Formula	Case	Theory	Remark	Quadrupole coupling C_Q of ¹⁷O [MHz]	Field-gradient asymmetry η
amorphous ternary oxide containing indium and gallium in a mole ratio of 1 to 2	O atom (bonded to 3 Ga at 1.81 to 1.97 Å) (the higher in coupling of 2 such), defect-free, melt-quenched sample 4	r2SCAN	such values missed their lab check; a learned potential made the glass	5.34	0.51